Computed values

hexagonal SiC [P6_3/mmc]
functional: DFT (PBEsol)
remark: doubtful: it includes the strain energy of another functional's geometry
total energy with respect to the R3m structure: 708.5 meV per atom